Formula & Symmetry & Case & Theory & Remark & Result \\
\hline
β-Nb2N & P-31m & -3.6% biaxial strain in the (0001) plane, other dimensions held & revTPSS & doubtful: the k-mesh, or the interpolation on it, may be too coarse & near-Fermi-level density of states (DOS, window half-width ≈ 0.2 eV) 0.334 states/eV per atom \\
NbMoS4 & P-6m2 & +3% biaxial strain in the (0001) plane & DFT (PBE) & - & near-Fermi-level density of states (DOS, window half-width ≈ 0.2 eV) 0.464 states/eV per atom \\
tetragonal Ga$_{5}$CoSc & P4/mmm, tetragonal & on the lattice of YCoGa5 & DFT (PBE) & - & near-Fermi-level density of states (DOS, window half-width ≈ 0.2 eV) 0.341 states/eV per atom \\
V2AlGaO6 & R3 & - & DFT (r2SCAN) & - & near-Fermi-level density of states (DOS, window half-width ≈ 0.2 eV) 0.140 states/eV per atom; electron spin polarization in an energy window around E$_{F}$ 100 %; largest atomic spin magnetic moment 1.843 μ_B \\